DFT results

* Al7GaP2As6 (space group Imm2): PET-OMAD-S (machine-learned potential) formation enthalpy -0.44 eV atom⁻¹
* Al5Ga7C3 (space group P1): r2SCAN meta-GGA (remark: doubtful: it includes the strain energy of another functional's geometry) formation enthalpy 0.27 eV atom⁻¹
* Cd2Zn4S3Te2Se (space group Cm): DFT (PBE) formation enthalpy -0.57 eV atom⁻¹
* In4Ga4As4Bi3Sb (space group R3m, #160): r2SCAN+D3(BJ)-ATM formation enthalpy -0.21 eV atom⁻¹
* ZrSSe (space group R3m, #160): DFT-LDA (remark: doubtful: it includes the strain energy of another functional's geometry) formation enthalpy -1.37 eV atom⁻¹
* In2Al2N3P (space group Cm): DFT (PBEsol) formation enthalpy -0.45 eV atom⁻¹
* γ-InSe, 2D sheet, 1 layer thick: rev-vdW-DF2 (remark: doubtful: it includes the strain energy of another functional's geometry) formation enthalpy -0.43 eV atom⁻¹
* Mn-Fe compound MnFe (space group P4/mmm, #123): DFT (PBE) (remark: doubtful) formation enthalpy 0.16 eV atom⁻¹
* Sm-Sc-Co compound SmScCo4 (space group F-43m, #216): r2SCAN meta-GGA (remark: doubtful: it includes the strain energy of another functional's geometry) formation enthalpy 0.10 eV atom⁻¹
* SnNbSe2Te2 (space group P2/m, #10): rev-vdW-DF2 formation enthalpy -0.38 eV atom⁻¹
* niobium molybdenum tantalum sulfide (NbMoTa2S8) (space group Pmmm, #47): SevenNet-l3i5 (machine-learned potential) formation enthalpy -0.75 eV atom⁻¹
* Al4SbAs3 (space group P-43m, #215): PET-OMat-S (machine-learned potential) formation enthalpy -0.37 eV atom⁻¹
* GeGaSbTe4 (space group R3m, #160): MACE-MPA-0 (machine-learned potential) (remark: doubtful: it includes the strain energy of another functional's geometry) formation enthalpy -0.17 eV atom⁻¹
* ZnMgGeO4 (space group Imma, #74): SevenNet-0 (machine-learned potential) formation enthalpy -1.96 eV atom⁻¹
* CdMgSi2As4 (space group I-4, #82): AM05 (remark: doubtful: it includes the strain energy of another functional's geometry) formation enthalpy -0.19 eV atom⁻¹
* lead hafnium zirconium oxide (Pb4HfZr3O12) (space group I4mm, #107): DFT (PBE) (remark: doubtful: it includes the strain energy of another functional's geometry) formation enthalpy -2.50 eV atom⁻¹
* cadmium mercury zinc sulfide (CdHgZn2S4) (space group Cm, #8): PBE+D3 (remark: doubtful: it includes the strain energy of another functional's geometry) formation enthalpy -0.62 eV atom⁻¹
* ZnZr2PdIn (space group Cmmm): SCAN (remark: doubtful: it includes the strain energy of another functional's geometry) formation enthalpy -0.60 eV atom⁻¹
* TiW (space group Cmmm): rev-vdW-DF2 (remark: doubtful: it includes the strain energy of another functional's geometry) formation enthalpy -0.01 eV atom⁻¹
* Mo3CrN4 (space group P-6m2): DFT (PBEsol) (remark: doubtful: it includes the strain energy of another functional's geometry) formation enthalpy -0.81 eV atom⁻¹
* TiMoCo (space group Ima2): DFT (PBEsol) formation enthalpy -0.19 eV atom⁻¹
* Mo3NbS4Se4 (space group Pm, #6): r2SCAN+D3(BJ) formation enthalpy -0.95 eV atom⁻¹
* WMo2Si6 (space group C222): SevenNet-0 (machine-learned potential) formation enthalpy -0.48 eV atom⁻¹
* B1 ZrN: DFT (PBEsol) (remark: doubtful: it includes the strain energy of another functional's geometry) formation enthalpy -1.96 eV atom⁻¹ [lab value: formation enthalpy = -368.2 kJ/mol (cubic, 298 K)]